Calculated properties

Sn-O bond breaking by HF(aq) plus H<sub>3</sub>O⁺(aq) in SnO<sub>2</sub> modeled as a Sn(OH)<sub>2</sub>F-OSn(OH)<sub>3</sub> cluster, 3 further explicit waters, etchant at 1 mol/L, its parts already together, a path on which the metal first binds the new group / ωB97M-V/SMD//B3LYP-D4 (remark: this method missed its lab check; the metal has fewer neighbors than in many solids, so may react far more easily than its film; the metal may hold too few waters; ωB97M-V's barriers on metals are below measured ones; forms with a further bridge, which can be much lower, were left out) / electronic part (gas phase) of the Gibbs activation barrier at 25 °C: 87.0 kJ mol⁻¹ / continuum solvation contribution to the Gibbs energy of activation at 25 °C: -17.0 kJ mol⁻¹ / ΔZPE term of the free-energy barrier ΔG‡ at 25 °C: -4.2 kJ mol⁻¹ / thermal enthalpy term in the activation free energy at 25 °C: -0.4 kJ mol⁻¹ / ΔG‡ − ΔH‡ at 25 °C (entropic term, −TΔS‡): 0.3 kJ mol⁻¹
Si(100) 2×1 with both atoms of every dimer bearing one H, etch step (*Si)2(*SiH)SiH + Cl2(g) → (*Si)2SiHCl + *SiHCl (Cl2 breaking the Si-Si dimer bond), 1.18 nm² cell / transition-state theory on HSE06-D3(BJ)//r2SCAN+rVV10 with a ωB97M-V cluster correction (remark: r2SCAN+rVV10 missed its lab check on barriers; a lower path may exist) / log10 of the rate per vacant site in s⁻¹ for barrier crossing from the gas phase, 1 Torr and 25 °C: -8.5 / log10 of the rate per vacant site in s⁻¹ for barrier crossing from the gas phase, 1 Torr and 250 °C: -3.6 / log10 of the rate per vacant site in s⁻¹ for barrier crossing from the gas phase, 1 Torr and 600 °C: -0.8 / log10 k (k in s⁻¹) at 25 °C, starting from the adsorbed state: -2.0 / log10 k (k in s⁻¹) at 250 °C, starting from the adsorbed state: 4.0
polar orthorhombic (Pca21) Hf0.5Zr0.5O2 with Mg on 3.12% of the cation sites and compensating vacancies on 1.56% of the O sites, (111) film at -3% biaxial strain, one quasi-random Zr16Hf15MgO63 cell, uniform polarization reversal through the tetragonal structure / PBEsol (remark: the same calculation in r2SCAN+rVV10 missed its lab check; the tetragonal structure is no minimum here, so the path may pass by others; real films switch at far lower fields) / theoretical intrinsic coercivity from the steepest slope of the polarization-reversal path, forward: 10.8 MV/cm / E<sub>c</sub> (intrinsic, max. path slope, backward): 7.0 MV/cm
single O atom inserted into amorphous Ru<sub>72</sub>B<sub>28</sub>, in one cell, at the highest saddle of the easiest endless path, with nearby atoms Ru 1.94, Ru 1.95, Ru 2.00, Ru 2.46 Å away / r2SCAN (remark: a learned potential made the glass) / Bader atomic charge q(O): -0.96 e / approximate partial molar volume of oxygen (per atom): 11.7 Å^3 / maximum host-atom displacement (B atom): 1.02 Å
an isolated pair of neutral Mn and Au atoms, lowest electronic state found, head-on collision, by centre-of-mass energy / scalar-relativistic CCSD(T) (remark: not checked against measurements) / closest-approach distance at 1 eV: 1.923 Å / closest-approach distance at 3 eV: 1.822 Å / closest-approach distance at 10 eV: 1.629 Å / closest-approach distance at 30 eV: 1.391 Å / closest-approach distance at 100 eV: 1.103 Å
amorphous InGaZnO4 of low density (4.75 g/cm³), O atom (of those within 4 Å) whose 1s level changes most at an O vacancy holding one H (charge -1; with two electrons trapped on metals) / HSE06 on r2SCAN geometries (remark: such values missed their lab check; a learned potential made the glass; some sites may ionize in a larger cell; some sites aren't minima in HSE06; some sites include a lasting rearrangement of the glass; most sites are probably less stable than at charge +1) / average absolute ¹⁷O quadrupole coupling constant C_Q for 24 sites: 4.40 MHz / minimum absolute nuclear quadrupole coupling constant C_Q of oxygen-17 among 24 sites: 2.08 MHz / maximum absolute nuclear quadrupole coupling constant C_Q of oxygen-17 among 24 sites: 6.87 MHz / 1σ scatter of absolute ¹⁷O C_Q values over 24 sites: 1.36 MHz / ¹⁷O NMR quadrupolar coupling magnitude abs(C_Q), averaged over the 3 sites with 1 O–Ga and 2 O–Zn bonds each: 5.05 MHz / ¹⁷O NMR quadrupolar coupling magnitude abs(C_Q), averaged over the 3 sites with 2 O–In and 1 O–Zn bonds each: 5.17 MHz
pair of neutral O and Cd atoms in vacuum, lowest electronic state found, relative to the separate atoms / scalar-relativistic ωB97M-V (remark: not checked against measurements) / potential energy of interaction with the atoms 1.1 Å apart: 33.54 eV / potential energy of interaction with the atoms 1.2 Å apart: 20.00 eV / potential energy of interaction with the atoms 1.3 Å apart: 11.44 eV / potential energy of interaction with the atoms 1.4 Å apart: 6.074 eV / potential energy of interaction with the atoms 1.5 Å apart: 2.795 eV / potential energy of interaction with the atoms 1.6 Å apart: 0.885 eV
the reaction SiClN(CH3)2* → N(CH3)2* + SiCl* on Si-terminated C49-TiSi2(021) (axes a < c < b) / r2SCAN+rVV10//rev-vdW-DF2 (remark: not checked against measurements) / Δ<sub>r</sub>E for separately adsorbed species: -0.44 eV
a-InGaZnO (In:Ga:Zn = 4:1:1), O atom (of those within 4 Å) whose 1s level changes most at an O vacancy (charge +2) / r2SCAN with half a core hole (remark: such values missed their lab check; a learned potential made the glass; some sites include a lasting rearrangement of the glass) / O K-edge XAS onset shift vs. the same atom without the defect (mean of the 3 sites with 2 In and 1 Ga nearest neighbors): -0.33 eV / shift of the onset of the O K-edge absorption (relative to the same atom without the defect, mean over the 3 sites where it's bonded to 2 In, 1 Ga and 1 Zn): -0.36 eV / shift of the onset of the O K-edge absorption (relative to the same atom without the defect, mean over the 3 sites where it's bonded to 3 In): -0.21 eV / 16-site average of the O K-edge NEXAFS centroid shift with respect to the same atom in the defect-free cell: -0.16 eV / lowest value over 16 sites of the oxygen K-edge X-ray absorption centroid shift, referenced to the same atom without the defect: -0.60 eV / highest value over 16 sites of the oxygen K-edge X-ray absorption centroid shift, referenced to the same atom without the defect: 0.80 eV
tantalum-doped 2H-MoTe<sub>2</sub> (P63/mmc) at a doping concentration of 1.6×10²¹ cm⁻³ (12.5% of Mo sites), bulk layered crystal, periodic array of neutral dopants, at the undoped r2SCAN+rVV10 lattice, no spin-orbit coupling / TASK on r2SCAN+rVV10 geometries (remark: the same calculation in HSE06 missed its lab check) / calculated E<sub>g</sub>(doped) − E<sub>g</sub>(undoped), taken between host-like band edges: -0.067 eV
TiN [Fm-3m], randomly located titanium vacancy defects (V_Ti), 12.0 per 100 lattice sites, or 24% of the Ti sites / r2SCAN on PBEsol geometries / approximate Ti share of the projected DOS at the Fermi level: 82 % / approximate N share of the projected DOS at the Fermi level: 19 %
elementary step CCHC(C)CHCHCC* + * → CCHCCHCHCC* + C* on Ru(0001) / RPBE//rev-vdW-DF2 (remark: not checked against measurements) / Δ<sub>r</sub>E for separately adsorbed species: -0.11 eV